{"compound": "CsNaPH", "space_group": "P3m1", "system": "(11-20) surface, 20.3 Å film", "method": "HISS", "calculated energy gap [eV]": 1.79}
{"compound": "monoclinic platinum iron nickel silicide Pt2Fe2NiSi2", "space_group": "Cm, monoclinic", "method": "HSE06", "calculated energy gap [eV]": 0.00}
{"compound": "Ba3In4Ge2", "space_group": "C2/m", "system": "(010) surface, 7.1 Å film", "method": "HISS", "calculated energy gap [eV]": 0.00}
{"compound": "Ir2CoPt", "space_group": "P4mm", "method": "LDA", "calculated energy gap [eV]": 0.00}
{"compound": "rhombohedral YTi6Sn4 intermetallic", "space_group": "R-3m, rhombohedral", "system": "(10-11) surface plane, d_slab = 4.8 Å", "method": "HSE06", "calculated energy gap [eV]": 0.00}
{"compound": "tetragonal calcium iridium iron germanide CaIrFeGe2", "space_group": "I-4m2, tetragonal", "system": "(100) surface plane, d_slab = 6.1 Å", "method": "PBEsol", "calculated energy gap [eV]": 0.00}
{"compound": "Ir2NiCu2Al5", "space_group": "Amm2", "system": "(010) surface, 8.3 Å film", "method": "r2SCAN+rVV10", "calculated energy gap [eV]": 0.00}
{"compound": "LT-TiPtGe", "method": "GW (G0W0 from r2SCAN)", "calculated energy gap [eV]": 1.34}
{"compound": "monoclinic K2MgGeS4", "space_group": "C2, monoclinic", "method": "GW (G0W0 from PBE)", "calculated energy gap [eV]": 4.58}
{"compound": "hexagonal tantalum vanadium boride TaVB4", "space_group": "P6/mmm, hexagonal", "system": "(11-20) surface plane, d_slab = 9.1 Å", "method": "HSE12s", "calculated energy gap [eV]": 0.00}
{"compound": "tetragonal Ti2Ag3 intermetallic", "space_group": "P4/nmm, tetragonal", "system": "(100) surface plane, d_slab = 5.0 Å", "method": "PBEsol+DMFT", "calculated energy gap [eV]": 0.00}
{"compound": "tetragonal CrAl2 intermetallic", "space_group": "I41/amd, tetragonal", "system": "(001) surface plane, d_slab = 5.8 Å", "method": "PBEsol", "calculated energy gap [eV]": 0.00}